Calculated properties

crystal; space group; method; net magnetization [Bohr magnetons per atom]
Tl₅Na₃Sb; No. 193; r2SCAN; 0.00